DFT results

Q: What does PBE give for monoclinic Ni3Pt4CoSi8 (Pm) (uniaxial [001] strain of +2.4%) (remark: doubtful: the result may have an error that comes from the set-up or the analysis)?
A: The longest Ni–X distance (X = first-shell neighbor) is 2.819 angstrom.

Q: What does PBEsol give for PtNiS2 (Pmmm) (-1.5% biaxial strain in the (001) plane)?
A: The longest Ni–X distance (X = first-shell neighbor) is 2.155 angstrom and the perpendicular strain ε⊥ along the (001) normal is 1.279 %.

Task: estimate the PBE result for NiAl2 (Immm).
Answer: longest Ni–X distance (X = first-shell neighbor) 2.732 angstrom

Task: estimate the r2SCAN result for Ti2Ni2GeSi (P21/m) (+1% biaxial strain in the (010) plane).
Answer: longest Ni–X distance (X = first-shell neighbor) 3.030 angstrom and perpendicular strain ε⊥ along the (010) normal -0.915 %

Task: estimate the LDA result for NiAuSn8 (C222) (+1% biaxial strain in the (001) plane).
Answer: longest Ni–X distance (X = first-shell neighbor) 2.680 angstrom and perpendicular strain ε⊥ along the (001) normal -0.642 %

Task: estimate the LDA result for PdNiGe2 (P21/m) (-1.5% biaxial strain in the (001) plane).
Answer: longest Ni–X distance (X = first-shell neighbor) 2.884 angstrom and perpendicular strain ε⊥ along the (001) normal 1.940 %

Task: estimate the PBEsol result for Ni2GeSi (Pmc21) (+1.2% biaxial strain in the (001) plane).
Answer: longest Ni–X distance (X = first-shell neighbor) 2.772 angstrom and perpendicular strain ε⊥ along the (001) normal -1.031 %

Task: estimate the PBE result for orthorhombic Ni3PtSi4 (Cmc21) (uniaxial [010] strain of -1.6%).
Answer: longest Ni–X distance (X = first-shell neighbor) 2.775 angstrom and average transverse strain 0.531 %

Q: What does PBE give for Ru7Ni3 (Amm2)?
A: The longest Ni–X distance (X = first-shell neighbor) is 2.690 angstrom.

Q: What does PBEsol give for Ni3Te2 (P21/m) (+1% biaxial strain in the (001) plane)?
A: The longest Ni–X distance (X = first-shell neighbor) is 2.682 angstrom and the perpendicular strain ε⊥ along the (001) normal is -0.812 %.

Task: estimate the r2SCAN result for orthorhombic NiTiSi4 (Amm2) (at 5 GPa).
Answer: longest Ni–X distance (X = first-shell neighbor) 2.670 angstrom and ΔV/V -3.830 %

Q: What does PBE give for RhCo4Ni (Cm) (+3% biaxial strain in the (001) plane)?
A: The longest Ni–X distance (X = first-shell neighbor) is 2.691 angstrom and the perpendicular strain ε⊥ along the (001) normal is -2.989 %.

Q: What does PBEsol give for monoclinic Ni2Co2Fe3 (Cm) (+4.5% (010) biaxial strain)?
A: The longest Ni–X distance (X = first-shell neighbor) is 2.895 angstrom and the perpendicular strain ε⊥ along the (010) normal is -3.466 %.

Task: estimate the PBEsol result for D0a Ni3Nb (+1.5% (001) biaxial strain).
Answer: longest Ni–X distance (X = first-shell neighbor) 2.639 angstrom and perpendicular strain ε⊥ along the (001) normal -1.289 %

Task: estimate the PBE result for monoclinic NiPdRu6Si4 (Pm) (-0.75% (001) biaxial strain).
Answer: longest Ni–X distance (X = first-shell neighbor) 2.882 angstrom and perpendicular strain ε⊥ along the (001) normal 0.831 %

Q: What does LDA give for Ni4SiGe3 (Pmn21) (+2% uniaxial strain along [001])?
A: The longest Ni–X distance (X = first-shell neighbor) is 2.809 angstrom and the average transverse strain is -0.638 %.